Calculated properties

orthorhombic GaAl2As2Sb [Imm2, orthorhombic], (0 1 0)-oriented surface, 12.4 Å film by r2SCAN → CBM depth below vacuum 3.98 eV
tetragonal NbPdGa [I4mm, tetragonal] by r2SCAN → theoretical Eg 0.00 eV
monoclinic K2PbSnGeSe4 [Cm, monoclinic] by HSE06 → ρ_calc 4.861 g/cm³, mean NN distance 2.803 angstrom, lattice parameter along the a axis 17.45 angstrom, length of lattice vector b 4.095 angstrom, unit cell dimension c 8.584 angstrom, conventional-cell β 118.0 °
trigonal Sr2NH [P-3m1, trigonal] by PBEsol → ε∞ (isotropic average) 6.207, directionally averaged long-wavelength refractive index 2.491
tetragonal Ta7Mo [P4/mmm, tetragonal], Hf_Mo, 1 in 4 by BEEF-vdW → DOS near EF (about ±0.4 eV) 1.237 states/eV per atom
monoclinic CrPS3Te [C2/m, monoclinic], 2D sheet, 1 layer by rVV10 → cleavage energy 0.34 J m⁻²
CoNi6Cu [P4/mmm], Zn substituting for Ni (next to 4 Co and 8 Ni), 1 in 24 by PBEsol → DOS near EF (about ±0.4 eV) 1.243 states/eV per atom, spin polarization P close to the Fermi level -59.12 %, cell spin magnetic moment 19.27 Bohr magnetons, maximum atom-resolved spin moment 1.716 Bohr magnetons
monoclinic W3Si5C8 [Cm, monoclinic] by optB86b-vdW → DOS near EF (about ±0.4 eV) 0.220 states/eV per atom
tetragonal BaPt4Si4 [I4/m, tetragonal], Sr_Ba, 1 in 4 by r2SCAN → energy of substitution 0.05 eV
orthorhombic Ag2Au6Al [Immm, orthorhombic] by r2SCAN → DOS near EF (about ±0.4 eV) 0.293 states/eV per atom
cubic NiAlSn [F-43m, cubic], V_Ni[0], 24-atom cell by r2SCAN → avg. 1NN radial relaxation around the defect (+ outward, − inward) -0.001 angstrom, maximum host-atom displacement 0.109 angstrom
rhombohedral FrKCl2 [R-3m, rhombohedral], K_i[0], 28-atom cell, from the pure elements by LDA (remark: doubtful: it includes the strain energy of another functional's geometry) → defect formation energy 1.06 eV
ScGaO3 [P63/mmc], (10-10) surface, 5.7 Å film by PBEsol → surface energy γ 0.89 J m⁻²
hexagonal Os2B3 [P63/mmc, hexagonal], (10-10)-oriented surface, 7.6 Å film by r2SCAN → DOS near EF (about ±0.2 eV) 0.303 states/eV per atom
orthorhombic K2CdO2 [Pbcn, orthorhombic], (0 1 0)-oriented surface, 12.3 Å film by r2SCAN → CBM depth below vacuum 1.97 eV
cubic Ti3Zn2N [P4132, cubic], H_i[0], 24-atom cell by TPSS → DOS near EF (about ±0.4 eV) 0.850 states/eV per atom